Sc2NiZn in Fm-3m, #225 / HISS / calculated bandgap energy 0.0 eV
Ni5SiP in P4/mmm, #123 / HSE06 hybrid DFT / calculated bandgap energy 0.0 eV
Ca4CdCuO6 in C2/m, #12 / HSE03 / calculated bandgap energy 2.3 eV
MgY2N in P63/mmc / DFT-LDA / calculated bandgap energy 0.0 eV
KZrF5 in Immm, #71, (001) in-plane biaxial strain of -1.5%, no out-of-plane cell relaxation / HSE06 hybrid DFT / calculated bandgap energy 8.3 eV
Zn2Mg2SeTe3 in R3m, #160, at the lattice parameters of Cd2Mg2SeTe3 / optB86b-vdW / calculated bandgap energy 1.0 eV
Mg2CdZn3S6 in P3m1, #156 / DFT (PBEsol) / calculated bandgap energy 0.6 eV
Ti8Fe3Ni in P422, #89, at the lattice parameters of Zr8Fe3Ni / HSEsol / calculated bandgap energy 0.0 eV
Mg4SnSiO8 in F-43m, #216 / HSE06 hybrid DFT / calculated bandgap energy 5.0 eV
PtNi4 in I4/m, #87 / DFT (PBEsol) / calculated bandgap energy 0.0 eV
InAl3B2Sb6 in P3m1, #156 / optB88-vdW / calculated bandgap energy 0.0 eV
HfMoN2 in Pnnm, #58 / OFR2 / calculated bandgap energy 0.0 eV